First-principles data

Compound	Case	Functional	Remark	Shortest interatomic distance from Rh [angstrom]
amorphous Sc2O3 with one added Rh atom	for q = 0, averaged over cells with only the lowest-energy site of each counted	r2SCAN meta-GGA	this method missed its lab check; a learned potential made the glass	2.12